Calculated properties

With DFT-r2SCAN, we obtain for orthorhombic Ca$_2$Ag$_3$Al (space group Fmmm) a reflectance (450 nm) of 75 %, a reflectance (550 nm) of 73 %, a reflectance (633 nm) of 67 % and a reflectance (650 nm) of 66 %. With DFT-r2SCAN, we obtain for hexagonal Ho$_5$Tl$_3$ (space group P6$_3$/mcm) a reflectance (450 nm) of 46 %, a reflectance (550 nm) of 56 %, a reflectance (633 nm) of 51 % and a reflectance (650 nm) of 51 %.